Calculated properties

SnGeSSe in Pm, no. 6 / rVV10 / hole mass (harmonic mean over directions): 0.655 m_e
GeTe3S in Cm, no. 8 / rev-vdW-DF2 / calculated band gap: 0.00 eV
β-Ge3N4 in P63/m, neutral Ge interstitial, 28-atom cell / PBEsol (remark: doubtful) / net spin moment of the cell: 0.388 μB / largest spin moment on one atom: 0.137 μB
face-centered cubic cesium (110), film thickness 8.1 Å / PBEsol / work function: 2.05 eV [lab value: Cs (bcc, Im-3m): work function 2.18 eV (single crystal, (110) face)]
Al3P2As in P3m1 / r2SCAN / calculated smallest direct gap: 2.807 eV
hexagonal Ni3Sn (0001), film thickness 6.3 Å / PBEsol / work function: 4.80 eV
In4AsPO10 in P1, no. 1 / HSE06 (remark: doubtful: it includes the strain energy of another functional's geometry) / energy of mixing from In2PO5 and In2AsO5 in the P-1 structure: 3.724 meV/atom
CaZn3O4 in Amm2, (010) surface, 11.8 Å film / PBEsol+D3(BJ) (remark: doubtful: it includes the strain energy of another functional's geometry) / surface energy: 1.01 J/m²
SnGeSi4 in Imm2, no. 44 / PET-MAD-S 1.6 (machine-learned potential) / shear modulus (Hill average): 45.03 GPa / Young's modulus (Hill average): 112.5 GPa / Poisson's ratio (Hill average): 0.249 / Vickers hardness (empirical estimate): 6.800 GPa / longitudinal speed of sound in a polycrystal: 6.022 km/s / transverse speed of sound in a polycrystal: 3.483 km/s
Fe2Co (010) in Fmmm, no. 69, film thickness 9.9 Å / r2SCAN / net magnetic moment: 2.44 μB per atom
AlCu in P4/mmm, (110) surface, 15.8 Å film / PBEsol / mean distance to the nearest neighbour: 2.567 Å / distance between the film's outermost nuclei: 14.10 Å / shortest distance between two atoms: 2.507 Å
W4SSe7 in Pm, Bi substituting for Se (site 6 of 7), 14.3% Bi / PBE+D3(BJ) / calculated gap between filled and empty levels: 0.000 eV